Computed values

UV$_2$O$_6$ (space group P$\bar{3}$1m), vanadium-site Ga, substituted fraction x = 1/6; LDA+U; net spin magnetization integrated over the cell: 10 μ_B; max. atomic spin moment m$_s$: 1.051 μ_B
VSn3Se8 (space group P-3m1); rev-vdW-DF2; net magnetic moment μ: 0.10 μB/atom
CaNi4Si2 (space group P42/mnm), (001) surface, 3.6 Å film; SCAN+rVV10; work function Φ: 3.76 eV
BaCdOS, thin (11$\bar{2}$0)-oriented layer, film thickness ~8 Å, plane indexed on the ordered lattice, Pb replacing the outermost Ba atoms; HISS+SOC; valence band maximum below the vacuum level: 6.52 eV
Sr$_4$ZnIn, thin (110)-oriented layer, thickness ~8 Å, Cd replacing the outermost In atoms; optB88-vdW; work function Φ: 2.83 eV
(110) Ir$_4$Co surface (space group I4/m), film thickness 4.2 Å; DFT-LDA; net magnetic moment μ: 0.22 μB/atom
RuAl$_2$ (space group I4/mmm), Al-site Nb, substituted fraction x = 1/18; r2SCAN+D3(BJ)-ATM (remark: doubtful: the moment doesn't fit the electron count, so bands are partly filled on this k-mesh); net spin magnetization integrated over the cell: 1.482 μ_B; max. atomic spin moment m$_s$: 0.400 μ_B
(100) PrSF surface (space group P4/nmm), film thickness 3.9 Å; DFT (PBEsol); work function Φ: 4.67 eV
Ta$_2$Nb$_9$ (space group C2/m); rev-vdW-DF2; electronic DOS in a window of about ±0.4 eV centered on the Fermi energy: 1.418 states/eV per atom
InAl5P4As2 (space group Pm), neutral P vacancy (site 3 of 4), 24-atom cell, from the pure elements; HSE06 hybrid DFT (remark: doubtful: it includes the strain energy of another functional's geometry); defect formation enthalpy ΔH$_f$: 3.24 eV
WMo5Ir4Pt2 (space group Pmm2), neutral W-on-Pt antisite (site 1 of 2), 48-atom cell, from the pure elements; DFT (PBEsol); defect formation enthalpy ΔH$_f$: 1.40 eV
8H-SiC (space group P63mc), Cd substituting for Si (site 3 of 4), 3.12% Cd; DFT (PBEsol) (remark: doubtful: the moment doesn't fit the electron count, so bands are partly filled on this k-mesh); calculated largest eigenvalue gap in the neighborhood of the Fermi level: 0.694 eV; calculated electronic gap between occupied and empty levels: 0.000 eV; vs observed: undoped SiC (8H, P63mc): band gap = 2.86 eV (indirect, exciton gap)
(110) Cu$_8$Al surface (space group I4/mmm), film thickness 10.8 Å; TM (remark: doubtful: it includes the strain energy of another functional's geometry); surface formation energy: 2.12 J/m²
Hf$_4$ZrC$_2$N$_3$ (space group I4mm), neutral N vacancy (site 3 of 3), relative to the pure elements, supercell of 50 atoms; SG4 (remark: doubtful: it includes the strain energy of another functional's geometry); defect formation enthalpy ΔH$_f$: 3.49 eV
Mn$_4$RhAu$_3$Sb$_4$ (space group P$\bar{4}$3m); DFT (PBEsol); formation energy per atom: -0.01 eV/atom
MoPtPdNi (space group P4mm), neutral Mo vacancy, 32-atom supercell; HSE03; electronic DOS in a window of about ±0.4 eV centered on the Fermi energy: 0.645 states/eV per atom
SnSe$_5$ (space group C2/m), free-standing 2D crystal, 1L; HSE12s; calculated minimum direct energy gap: 1.610 eV
Sr$_3$PtPd$_8$ (space group C2/m); DFT (PBEsol); electronic DOS in a window of about ±0.4 eV centered on the Fermi energy: 0.630 states/eV per atom
Z-phase TaCrN (space group P4/nmm); MACE-MPA-0 (machine-learned potential); average volume per atom: 11.2 Å^3/atom
NiAs-type MgTe (space group P63/mmc), Rh substituting for Mg, 1 in 18; HSE06+SOC; net spin magnetization integrated over the cell: 0.998 μ_B; max. atomic spin moment m$_s$: 0.810 μ_B; maximum absolute site-resolved orbital moment m$_{orb}$: 0.117 μ_B
(010) Ca$_2$Pt$_2$In surface (space group C2/c), film thickness 11.3 Å; r2SCAN+SOC (remark: doubtful: it includes the strain energy of another functional's geometry); surface formation energy: 0.97 J/m²
In2AlPAs2 (space group P-3m1), neutral P interstitial, 24-atom cell; optB88-vdW; electronic DOS in a window of about ±0.4 eV centered on the Fermi energy: 0.284 states/eV per atom
(11$\bar{2}$0) ordered Hg$_{0.5}$Mg$_{0.5}$Te surface (space group R3m), film thickness 6.9 Å; r2SCAN meta-GGA; surface formation energy: 0.29 J/m²
SrPdIn4 (space group P21/m), Y substituting for Sr, 1 in 4; HSE06 hybrid DFT; electronic DOS in a window of about ±0.4 eV centered on the Fermi energy: 0.314 states/eV per atom
(10$\bar{1}$0) AuRhO$_2$ surface (space group P6$_3$/mmc), film thickness 5.3 Å; r2SCAN+D3(BJ); calculated minimum direct energy gap: 0.410 eV
ordered Sc$_{0.5}$Al$_{0.5}$N (space group Pm), neutral Al vacancy (site 4 of 4), relative to the pure elements, supercell of 32 atoms; WC (remark: doubtful: it includes the strain energy of another functional's geometry); defect formation enthalpy ΔH$_f$: 8.53 eV
Ti$_4$CrCN$_4$ (space group R$\bar{3}$m), neutral H interstitial, 40-atom supercell; HSE06 hybrid DFT; net spin magnetization integrated over the cell: 7.455 μ_B; max. atomic spin moment m$_s$: 2.477 μ_B
(11$\bar{2}$0) CsRbLa$_2$O$_4$ surface (space group P$\bar{6}$m2), film thickness 9.3 Å; N12; electron affinity: 1.19 eV
Ni$_3$Co$_2$Pt (space group Pm); r2SCAN+rVV10; net magnetic moment μ: 1.07 μB/atom
(100) Zr$_2$Sn surface (space group Pnma), film thickness 11.8 Å; DFT (PBEsol); calculated band-gap energy: 0.00 eV
tetragonal Fe$_2$B (space group I4/mcm); r2SCAN meta-GGA; a: 5.091 angstrom; c lattice constant: 4.234 angstrom; vs observed: a = 5.08, c = 4.25 Å (tetragonal)
Pt$_4$Cu$_5$Ge (space group P$\bar{1}$), neutral Pt vacancy (next to 7 Cu, 2 Ge and 3 Pt), relative to the pure elements, supercell of 30 atoms; r2SCAN meta-GGA; defect formation enthalpy ΔH$_f$: 1.36 eV